When a Si vacancy with added 2 H near the interface of SiO2 on Si0.75Ge0.25(001) strained to Si (at a depth of 3.5 Å in the Si0.75Ge0.25 from interface 1) is calculated with DFT (r2SCAN) (remark: one site in one model; this method missed its lab check), the Si-H bond distance, charge state 0 is 1.481 Å, the harmonic wavenumber of the Si-H stretching vibration for charge state 0 is 2214 cm^-1, the anharmonic Si–H stretch-mode frequency at charge state 0 is 2132 cm^-1, the harmonic Si-D stretch wavenumber at charge state 0 is 1593 cm^-1 and the Si-D local vibrational mode (LVM) frequency with anharmonic correction, charge state 0 is 1550 cm^-1.
We ran DFT (r2SCAN) on an O vacancy with added H and OH near the interface of SiO2 on Si(001) (model 3) (5.6 Å into the amorphous SiO2 from interface 1) (remark: one site in one model; this method missed its lab check) and found that its Si-H bond distance, charge state 0 is 1.461 Å, its harmonic wavenumber of the Si-H stretching vibration for charge state 0 is 2343 cm^-1, its anharmonic Si–H stretch-mode frequency at charge state 0 is 2281 cm^-1, its harmonic Si-D stretch wavenumber at charge state 0 is 1686 cm^-1 and its Si-D local vibrational mode (LVM) frequency with anharmonic correction, charge state 0 is 1654 cm^-1.
When an O vacancy with added H near the interface of SiO2 on the polar faces of Al0.25Ga0.75N (1.0 Å into the amorphous SiO2 from interface 1, the metal face, (0001), of Al0.25Ga0.75N against SiO2) is calculated with DFT (r2SCAN) (remark: one site in one model; this method missed its lab check), the Si-H bond distance, charge state +1 is 1.571 Å, the harmonic wavenumber of the Si-H stretching vibration for charge state +1 is 1718 cm^-1, the anharmonic Si–H stretch-mode frequency at charge state +1 is 1649 cm^-1, the harmonic Si-D stretch wavenumber at charge state +1 is 1236 cm^-1 and the Si-D local vibrational mode (LVM) frequency with anharmonic correction, charge state +1 is 1200 cm^-1.
When an O vacancy with added H near the interface of SiO2 on Si0.5Ge0.5(001) strained to Si (at a depth of 0.3 Å in the Si0.5Ge0.5 from interface 1) is calculated with DFT (r2SCAN) (remark: one site in one model; this method missed its lab check), the Si-H bond distance, charge state 0 is 1.490 Å, the harmonic wavenumber of the Si-H stretching vibration for charge state 0 is 2149 cm^-1, the anharmonic Si–H stretch-mode frequency at charge state 0 is 2075 cm^-1, the harmonic Si-D stretch wavenumber at charge state 0 is 1546 cm^-1 and the Si-D local vibrational mode (LVM) frequency with anharmonic correction, charge state 0 is 1508 cm^-1.